Computed values

rhombohedral AlAuO2 (R-3m, no. 166) / HSE / calculated least direct gap: 2.71 eV
HgCdPCl (C2/m) / r2SCAN+rVV10 / lowest optical vibration at Γ: -22 cm⁻¹ / highest vibration at Γ, with the longitudinal shift: 370 cm⁻¹
Li2CaSiO4 (Pmc21) / r²SCAN / density: 2.89 g/cm³ / energy above competing phases: 6 meV/atom / cohesive energy: 5.56 eV/atom
trigonal ThLi2I6 (P-31m, no. 162) / time-dependent LDA / main peak of electron energy loss by TDDFT: 15.6 eV
monoclinic zirconium tritelluride (P21/m, no. 11) / r2SCAN+D4 / density: 6.58 g/cm³ / states at Fermi level: 0.301 per eV per atom; vs lab value: density = 6970 kg/m³
Na3HoCl6 (R3) / r2SCAN, for one domain at 0 K / size of the longitudinal piezoelectric coefficient d along c: 2.3 pC/N
monoclinic ordered Hf0.5Zr0.5SeS2 (Pm, no. 6) / evGW0 from PBE / least direct gap by evGW0: 1.68 eV
trigonal Bi2Mn2Mg (P-3m1, no. 164) / r²SCAN / mean electron mass: 0.41 m_e
orthorhombic BiPb2TlTe4 (Cmmm, no. 65) / r2SCAN+rVV10 / energy of formation: -0.41 eV/atom
Mg2HgAl (P4/mmm) / r²SCAN / density: 5.77 g/cm³ / energy above competing phases: 114 meV/atom / cohesive energy: 1.92 eV/atom / states at Fermi level: 0.32 per eV per atom
monoclinic Au2Ra3 (C2/m, no. 12) / r²SCAN / net moment: 0.00 μB/atom
Zr2NCl2 (P-3m1) / r2SCAN+rVV10, from the Fermi surface / mean plasma frequency: 4.30 eV
orthorhombic Cu4KTe4Se (Immm, no. 71) / r²SCAN / lowest optical vibration: 28 cm⁻¹ / highest vibration at Γ, without the longitudinal shift: 220 cm⁻¹ / frequency of K in step with its own copies: 77 cm⁻¹
CuGaO2 (Pna21) / r2SCAN+rVV10 with independent particles and HSE06's gap / electronic permittivity by independent particles: 5.08 / spread of the onset of absorption between polarisations: 0.14 eV / limiting solar efficiency of a film 500 nm thick: 25.9 % / absorption coefficient at 589 nm: 11.20 per μm
tetragonal MgKH2F (P4/mmm, no. 123) / r2SCAN+rVV10 / calculated band gap: 3.80 eV
orthorhombic dilithium metasilicate (Cmc21, no. 36) / r²SCAN / mean electron mass: 0.57 m_e